Computed values

Compound, Symmetry, Case, Functional, Remark, Result, measured
SrTiF6 (strontium hexafluorotitanate), -, "film with its surfaces parallel to the (110) planes, about 9 Å thick (on the ordered crystal's own axes), with H for the outermost F", HSE06 hybrid DFT, -, calculated minimum vertical band gap 0.970 eV; maximum spin magnetic moment on a single atom 0.000 μ_B, -
MgTlO6I, P312, "(11-20) surface plane, 7.8 Å film", r2SCAN meta-GGA, doubtful, calculated minimum vertical band gap 0.873 eV, -
AgNbSe3, Cmcm, "(100) surface plane, 3.5 Å film", r2SCAN+SOC, -, calculated minimum vertical band gap 0.968 eV, -
Sr2AsCl, R-3m, "(11-20) surface plane, 6.7 Å film", r2SCAN meta-GGA, -, calculated minimum vertical band gap 0.769 eV, -
YScN2, I41/amd, "(110) surface plane, 9.9 Å film", DFT (PBEsol), -, calculated minimum vertical band gap 0.826 eV, -
SrAu2SiSe4, I222, "(100) surface plane, 9.8 Å film", HSE06 hybrid DFT, -, calculated minimum vertical band gap 2.581 eV, -
trirutile zinc tantalate, -, "(001) surface plane, 9.2 Å film", HSE06 hybrid DFT, -, calculated minimum vertical band gap 4.653 eV, bulk ZnTa2O6 (Pbcn): band gap 4.36 eV
Y2ScN3, P-3m1, "(11-20) surface, 8.4 Å film", r2SCAN meta-GGA, -, calculated minimum vertical band gap 0.441 eV, -